First-principles data

formula  system  theory  remark  result
amorphous InGaZnO4 with 6.9 OH per nm²  surface Ga atom (bonded to 4 O; 1.6 Å below the adsorbate-free surface's top heavy atom) beside the adsorbed product of the step O-H* + O-GaMe2* → (O)2GaMe* + CH4 (earlier: GaMe3 binds at O-H and loses Me as CH4), coverage 0.86 per nm²  HSE06 ΔSCF on r2SCAN+rVV10 geometries  its lab check passed, but had no case like this; one small patch, and a learned potential made the glass; the surface is metastable, as it has a lower form; its calibration, in a metal, may not carry over; the product may have lower forms  core-level Ga 2p3/2 binding energy (from the vacuum level of the adsorbate-free surface, calibrated to one measured line) 1122.07 eV
dried amorphous SiO2 surface with strained, exposed Si and a free OH density of 1.4 nm⁻²  Al atom (in C2H6Al; bonded to 2 C, and to 2 O of the surface) of reacted AlMe3 (split into C2H6Al (on O) and CH3 (on Si)), at a coverage of 0.69/nm²  HSE06 ΔSCF on r2SCAN+rVV10 geometries  not checked against measurements; one small patch, and a learned potential made the glass; the surface is metastable, as it has a lower form; other products may be lower  core-level Al 2p3/2 binding-energy shift (relative to Al bonded to 3 C in gaseous AlMe3) -0.28 eV